Experiment gives undoped GeS2 (phase not stated) a band gap of 3.4 eV. According to HSE06, niobium on the germanium site (Nb_Ge) in germanium disulphide (#122) (sublattice concentration 1/10) (remark: doubtful) has a theoretical widest gap near the Fermi level of 1.671 eV.
According to PET-OMat-S (machine-learned potential), Sr3MgIn2 (P4/mmm) (remark: doubtful: it relaxed to a cell whose proportions differ from the given one's by over 8%) has an elastic constant C44 of 25.38 GPa, a Poisson's ratio (Hill average) of 0.220, a longitudinal speed of sound in a polycrystal of 3.472 km/s, a transverse speed of sound in a polycrystal of 2.080 km/s and an elastic Debye temperature of 210.0 K.
According to LDA, UFe4Sn2 (#136) (remark: doubtful) has a density of states within about 0.4 eV of the Fermi level of 1.339 states/eV per atom, a spin polarisation near the Fermi level of -38.77 % and a largest spin moment on one atom of 1.859 μB.
According to PBEsol, FeNi2(10-10) surface (#189) (t_film = 11.7 Å) has a net magnetic moment of 1.3 μB per atom.
According to PBEsol, GdBiO4(0 0 1) surface (#14) (t_film = 7.7 Å) has a mean distance to the nearest neighbour of 2.100 Å, a distance between the film's outermost nuclei of 6.708 Å and a shortest distance between two atoms of 2.022 Å.
According to EAM (force field), NiPd3Ti4 (Cm) (remark: doubtful) has an elastic Debye temperature of 291.6 K.
At the PBEsol level, the (110) surface of AgIn4 (I4/mmm) (9.3 Å film) (remark: doubtful) shows a density of states within about 0.2 eV of the Fermi level of 0.457 states/eV per atom.
According to HLE17, BeZnCd8S4Te6 (#6) has a mean electron effective mass of 0.17 electron masses.
At the r2SCAN level, a film, in (11-20) orientation, of TaNi2P2 (~15 Å thick, indexed on the ordered crystal's axes, outermost Ni replaced by Pt) shows a density of states within about 0.2 eV of the Fermi level of 0.518 states/eV per atom.
According to OFR2, nickel on the germanium site (Ni_Ge) (site 2 of 2) in CrSi2-type tantalum digermanide (5.56% Ni doping) has a density of states within about 0.4 eV of the Fermi level of 0.342 states/eV per atom.
At the PET-OMAD-S (machine-learned potential) level, calcium dichloride(1 0 1) surface (#136) (t_film = 10.4 Å) (remark: doubtful: the cells may differ in a second way, such as a distortion that only some of them made, so their differences needn't come from the stated change) shows a surface energy of 0.3 J/m².
At the r²SCAN+D4 level, the (11-20) surface of MgHg3SeTe3 (R3m) (11.3 Å film) (remark: doubtful: it includes the strain energy of another functional's geometry) shows a surface energy of 0.3 J/m².
According to EV93, a neutral Au-on-In antisite in SrAu4ZnIn (I-4m2) (28-atom cell) has a density of states within about 0.4 eV of the Fermi level of 0.330 states/eV per atom.
According to HSE06, Hf6PdAs2 (P31m) has a density of states within about 0.4 eV of the Fermi level of 0.443 states/eV per atom.
According to HISS, Na3Ba3PBi2 (P-62m) has a mean electron effective mass of 0.17 electron masses.
According to HSE06, YAlNb2O8 (C2) (remark: doubtful: it includes the strain energy of another functional's geometry) has an energy of mixing from YNbO4 and AlNbO4 in the C2/c structure of 81.05 meV/atom.
At the EAM (force field) level, AgCu5 (#38) shows a volume of 13 Å³ per atom.
According to r2SCAN, neutral antisite iron on the cobalt sublattice (Fe_Co) (14-fold site) in FeCo5Ge3 (#193) (simulation box of 36 atoms) has a density of states within about 0.4 eV of the Fermi level of 0.425 states/eV per atom, a spin polarisation near the Fermi level of -17.96 %, a net spin moment of the cell of 36.63 μB and a largest spin moment on one atom of 3.082 μB.
At the PET-OMAD-S (machine-learned potential) level, Zr2Nb2C3 (C2/m) shows a formation energy of -0.8 eV per atom.
At the r2SCAN level, Nb6Mo5Rh (#71) shows a volume of 17 Å³ per atom.
According to MS-B86bl, a neutral Ge-on-Ga antisite in Ca3Pd2Ga3Ge (P31m) (27-atom cell) has a density of states within about 0.4 eV of the Fermi level of 0.379 states/eV per atom.
At the rVV10 level, arsenic on the sulfur site (As_S) (site 1 of 6) in TaMoS3Te (#6) (sublattice concentration 1/12) shows a substitution energy of 1.8 eV.
At the HSE06+SOC level, tellurium on the iodine site (Te_I) in TlBr2I (#194) (sublattice concentration 1/8) (remark: doubtful: differences from other cells or methods may come from unequal k-meshes, smearings or other settings) shows a theoretical widest gap near the Fermi level of 1.586 eV and a theoretical gap between filled and empty levels of 1.586 eV.
According to r2SCAN, Sc4CoNi3(1 1 0) surface (#123) (t_film = 4.4 Å) has a work function of 3.4 eV.
At the PET-OMat-S (machine-learned potential) level, FeCo5Zn2 (I4/mmm) shows a shear modulus (Hill average) of 62.66 GPa, a Young's modulus (Hill average) of 166.6 GPa, an elastic constant C11 of 291.8 GPa, an elastic constant C12 of 46.99 GPa, an elastic constant C13 of 150.8 GPa and an elastic constant C33 of 187.2 GPa.
At the r2SCAN level, a neutral copper interstitial defect (Cu_i) in Ga5AlAs2Sb4 (#25) (24-atom supercell, referenced to the pure elements) (remark: doubtful) shows a formation energy of 1.7 eV.
At the r2SCAN level, bismuth on the iron site (Bi_Fe) in LiLa2FeO6 (#148) (sublattice concentration 1/4) (remark: not the ground state) shows a net spin moment of the cell of 9 μB and a largest spin moment on one atom of 2.474 μB.
According to SOGGA, copper on the nickel site (Cu_Ni) in ZrFeNi4 (#216) (sublattice concentration 1/16) (remark: doubtful: it includes the strain energy of another functional's geometry) has a substitution energy of 0.5 eV.
At the HSE06 level, a (100) film of ScAuAg (about 9 Å thick) shows a theoretical band gap of 0.0 eV.
According to PBEsol, RuNiCu2(11-20) surface (#160) (t_film = 5.1 Å) has a work function of 4.5 eV.
According to r2SCAN, Cd4ZnHgS3Te3 (#8) has a theoretical band gap of 0.3 eV.
At the MACE-MPA-0 (machine-learned potential) level, bismuth on the lead site (Bi_Pb) in PbRu2TiO6 (#146) (sublattice concentration 1/4) shows a substitution energy of 0.0 eV.